Calculated properties

We ran mBJ on LiAlTe2 (space group I-42d) and found that its calculated E_g^dir − E_g (mBJ) is 0.09 eV.

We ran mBJ on CsTlSnCl6 (space group #216) and found that its calculated E_g^dir − E_g (mBJ) is 0.23 eV.